When an intermediate of the gas-phase ligand exchange ScCp2Cl + AlCl3 → ScCpCl2 + AlCpCl2 (singlet, with both the old and the new bonds) is calculated with ωB97X-D3(BJ), the Sc-C distance (bond that the reaction breaks) is 2.42 Å, the Sc-C Mayer bond order (bond that the reaction breaks) is 0.66, the Al-Cl distance (bond that the reaction breaks) is 2.23 Å, the Al-Cl Mayer bond order (bond that the reaction breaks) is 0.72, the Sc-Cl distance (bond that the reaction forms) is 2.49 Å and the Sc-Cl Mayer bond order (bond that the reaction forms) is 0.58.
We ran ωB97X-D3(BJ) on the gas-phase protolysis Sc(MeCp)3 + HI → Sc(MeCp)2I + MeCpH (MeCpH: 1-methylcyclopentadiene) and found that its Sc-C distance (reacting bond in the first reactant) is 2.50 Å, its Sc-C Mayer bond order (reacting bond in the first reactant) is 1.63, its Hirshfeld charge on the Sc in the first reactant is 0.42 e, its H-I distance (reacting bond in the second reactant) is 1.61 Å and its H-I Mayer bond order (reacting bond in the second reactant) is 0.99.